DFT results

β-Si3N4(0001) precovered with 6.0 F/nm² and 6.0 NH/nm², with 0.7 N/nm² each then replaced by 3 F, surface area of 1.50 nm² per cell
functional: r²SCAN+rVV10
remark: a rebuilt layer, which a real surface needn't reach; from a provisional projection
mean pre-modification ICOHP of the unbroken back bonds to N for a lifted surface Si atom that binds 2 added F: -8.20 eV
average ICOHP of the intact Si–N back bonds after modification for a lifted surface Si atom bonded to 2 added F: -8.58 eV